According to DFT (PBEsol), Hf₂CSe (R3m) has a compression modulus of 175 GPa.
At the MACE-MPA-0 (machine-learned potential) level, Au7Co (Fm-3m) (remark: not the ground state) shows a compression modulus of 136 GPa.
According to MACE-MPA-0 (machine-learned potential), GaAgNiSr (R3m) has a compression modulus of 49 GPa.
According to Stillinger-Weber (force field), ordered HgS₀.₄Se₀.₄Te₀.₂ (R3m) has a compression modulus of 54 GPa.